Calculated properties

Cs7AsTe2 (space group P6_3/mmc, hexagonal), (0001) surface plane; r²SCAN+rVV10; E_vac − E_VBM (semilocal DFT): 1.51 eV; electron affinity (semilocal DFT): 1.19 eV
Zn9Se8Cl2 (space group P-4m2, tetragonal), (001) surface plane, against: water; r²SCAN+rVV10; E_vac − E_VBM (semilocal DFT): 6.60 eV; electron affinity (semilocal DFT): 4.57 eV
actinium(III) sulfide (space group I-42d, tetragonal), (001) surface plane; r²SCAN; E_vac − E_VBM (semilocal DFT): 4.73 eV; electron affinity (semilocal DFT): 2.07 eV
HgF2·H2O (space group Pcca), (010) surface; r²SCAN+rVV10; E_vac − E_VBM (semilocal DFT): 8.82 eV; electron affinity (semilocal DFT): 7.37 eV
Rb4NaY2TaO8 (space group Cmce, orthorhombic), (001) surface plane; r²SCAN+rVV10; E_vac − E_VBM (semilocal DFT): 1.31 eV; electron affinity (semilocal DFT): -2.20 eV
pseudobrookite-type Sc2TiO5, (110) surface plane, against: GaAs; r²SCAN; E_vac − E_VBM (semilocal DFT): 6.69 eV; electron affinity (semilocal DFT): 3.00 eV
Lu2BiInS6 (space group C2/m, monoclinic), (001) surface plane; r²SCAN+rVV10; E_vac − E_VBM (semilocal DFT): 6.70 eV; electron affinity (semilocal DFT): 4.70 eV
In2Ga2V2O11 (space group P321), (0001) surface; r²SCAN+rVV10; E_vac − E_VBM (semilocal DFT): 9.23 eV; electron affinity (semilocal DFT): 5.98 eV
Cd3Zn(SH)SeS2Cl (space group P2_1/m, monoclinic), (001) surface plane; r²SCAN+rVV10 (remark: about 1.1 eV more on a face of like energy); E_vac − E_VBM (semilocal DFT): 5.86 eV; electron affinity (semilocal DFT): 4.06 eV
Ba2ZnTeO6 (space group Fm-3m, cubic), (111) surface plane, against: water; r²SCAN+rVV10 (remark: about 1.4 eV more on a face of like energy); E_vac − E_VBM (semilocal DFT): 5.07 eV; electron affinity (semilocal DFT): 3.44 eV
KBaSb (space group F-43m, cubic), (110) surface plane; r²SCAN+rVV10 (remark: a learned potential puts a cut that couldn't be used 0.05 J/m² lower); E_vac − E_VBM (semilocal DFT): 3.44 eV; electron affinity (semilocal DFT): 1.90 eV
A-type neodymia, (01-11) surface plane; r²SCAN (remark: about 0.5 eV more on a face of like energy; 4f levels left out); E_vac − E_VBM (semilocal DFT): 5.54 eV; electron affinity (semilocal DFT): 1.30 eV
Rb4Lu3BiO8 (space group P6_3/mmc, hexagonal), (10-11) surface plane; r²SCAN+rVV10 (remark: a learned potential puts a cut that couldn't be used 0.07 J/m² lower); E_vac − E_VBM (semilocal DFT): 3.73 eV; electron affinity (semilocal DFT): 0.72 eV
LiGeSeS (space group P1, triclinic), (111) surface plane, against: water; r²SCAN+rVV10 (remark: a learned potential puts a cut that couldn't be used 0.14 J/m² lower); E_vac − E_VBM (semilocal DFT): 5.46 eV; electron affinity (semilocal DFT): 3.61 eV
wurtzite AlP (space group P63mc), (10-10) surface, against: water; r²SCAN+rVV10; E_vac − E_VBM (semilocal DFT): 5.90 eV; electron affinity (semilocal DFT): 3.64 eV
Hg2(S2)(SO4) (space group P2_1/m, monoclinic), (001) surface plane; r²SCAN+rVV10 (remark: the crystal distorts in a learned potential); E_vac − E_VBM (semilocal DFT): 8.14 eV; electron affinity (semilocal DFT): 5.90 eV
AuAlF8 (space group P-1), (001) surface, against: GaN; r²SCAN+rVV10; E_vac − E_VBM (semilocal DFT): 10.09 eV; electron affinity (semilocal DFT): 8.15 eV
Ti13W2O32 (space group C2, monoclinic), (001) surface plane; r²SCAN+rVV10; E_vac − E_VBM (semilocal DFT): 8.92 eV; electron affinity (semilocal DFT): 7.44 eV
Sr3AlO4F (space group I4/mcm, tetragonal), (100) surface plane; r²SCAN+rVV10 (remark: about 3.0 eV less on a face of like energy); E_vac − E_VBM (semilocal DFT): 4.29 eV; electron affinity (semilocal DFT): -0.81 eV
RbLi2Bi3Te3S3 (space group C2/m, monoclinic), (001) surface plane; r²SCAN+rVV10; E_vac − E_VBM (semilocal DFT): 2.13 eV; electron affinity (semilocal DFT): 0.57 eV
BeCN2 (space group I-42d, tetragonal), (110) surface plane; r²SCAN; E_vac − E_VBM (semilocal DFT): 7.08 eV; electron affinity (semilocal DFT): 2.19 eV
Pb2HfO6 (space group P4_2/mnm, tetragonal), (110) surface plane; r²SCAN+rVV10; E_vac − E_VBM (semilocal DFT): 7.88 eV; electron affinity (semilocal DFT): 6.72 eV
CaGaTaO5 (space group C2/c, monoclinic), (001) surface plane, against: SiC; r²SCAN (remark: about 0.8 eV more on a face of like energy); E_vac − E_VBM (semilocal DFT): 6.95 eV; electron affinity (semilocal DFT): 2.70 eV
CsNdMgTe3 (space group Cmcm, orthorhombic), (010) surface plane; r²SCAN+rVV10 (remark: 4f levels left out); E_vac − E_VBM (semilocal DFT): 3.34 eV; electron affinity (semilocal DFT): 1.50 eV
RbNaSc2O4 (space group P63/mmc), (0001) surface; r²SCAN; E_vac − E_VBM (semilocal DFT): 1.16 eV; electron affinity (semilocal DFT): -3.05 eV
defect chalcopyrite zinc aluminum telluride, (100) surface plane; r²SCAN+rVV10; E_vac − E_VBM (semilocal DFT): 6.11 eV; electron affinity (semilocal DFT): 4.06 eV
TlGaF6 (space group R-3, rhombohedral), (2-1-16) surface plane; r²SCAN+rVV10 (remark: about 0.7 eV more on a face of like energy); E_vac − E_VBM (semilocal DFT): 10.10 eV; electron affinity (semilocal DFT): 6.49 eV
InNHF (space group P2_1, monoclinic), (001) surface plane; r²SCAN+rVV10 (remark: about 1.4 eV more on a face of like energy; a learned potential puts a cut that couldn't be used 0.27 J/m² lower); E_vac − E_VBM (semilocal DFT): 5.36 eV; electron affinity (semilocal DFT): 3.80 eV
LiLaBi4O12 (space group P21/m), (001) surface; r²SCAN+rVV10; E_vac − E_VBM (semilocal DFT): 8.18 eV; electron affinity (semilocal DFT): 6.52 eV
Ac5Mg2AlSi2N10 (space group P2_1/m, monoclinic), (001) surface plane; r²SCAN+rVV10; E_vac − E_VBM (semilocal DFT): 2.70 eV; electron affinity (semilocal DFT): 1.57 eV
K2GeAs2 (space group Ibam, orthorhombic), (010) surface plane; r²SCAN+rVV10; E_vac − E_VBM (semilocal DFT): 3.07 eV; electron affinity (semilocal DFT): 2.01 eV
Ga3AlO6 (space group Pna2_1, orthorhombic), (010) surface plane; r²SCAN+rVV10; E_vac − E_VBM (semilocal DFT): 8.30 eV; electron affinity (semilocal DFT): 4.62 eV